compound  space group  system  method  remark  electron band mass [m₀]
CsYSnCl6  P312, trigonal  -  DFT-PBEsol  doubtful  2.18
NaLiInGaS4  I-4, tetragonal  -  HSEsol  -  0.30
Zr2Au2AlGa  P-4m2, tetragonal  -  r2SCAN+D3(BJ)-ATM  -  0.43
Mg2AgGaSe4  I-42m, tetragonal  -  r2SCAN+rVV10  -  0.17
RbNa2Au3Bi2  R-3m, rhombohedral  -  SOGGA11  doubtful: the gap is so narrow that the bands may be inverted  0.15
CsKSr2STe2  Cm, monoclinic  -  MS2  -  0.31
HfZrSSe3  Cm, monoclinic  -  DFT (LDA)  -  0.43
Ag2Ga2STe3  C2, monoclinic  -  DFT-r2SCAN  -  0.10
Zn5HgS6  P1  -  DFT (LDA)  -  0.14
Ir4BiAs3S4  R3, rhombohedral  -  MGGAC  -  0.66
ordered AuBr0.5I0.5  P42cm, tetragonal  sheet, 4-layer-thick film  HISS  -  0.93
LaAt3  Cmcm, orthorhombic  -  r2SCAN+D4  -  2.00
In2Al2Ga2Te5Se  Cm  -  DFT (LDA)  -  0.18
ordered InSe0.5S0.5  Imm2, orthorhombic  -  r2SCAN+D3(BJ)  -  0.15
Ag6AsPSe8  Pm  -  TASK  -  0.27
HfSnS4  C2/c  -  DFT (LDA)  -  0.59
Ti2Pt2InBi  I-42d  -  r2SCAN+SOC  doubtful  0.78
Li6AsSb  P-6m2  -  BLYP  -  0.30
Zn2WMoN4  P-6m2  -  r2SCAN+SOC  -  0.49
Cs2SrMgBi2  P-4m2, tetragonal  -  DFT-r2SCAN  -  0.14
Rb2Na2Cd2TeSe3  Pm, monoclinic  -  DFT-PBEsol  -  0.19
Li4SiGeS6  Cm, monoclinic  -  DFT-PBEsol  -  0.47
La4Hf3O12  R-3, rhombohedral  -  DFT-PBEsol  -  1.47
ordered GeS0.5Te0.5  Pmc21, orthorhombic  sheet, 2-layer-thick film  optB88-vdW  doubtful  0.18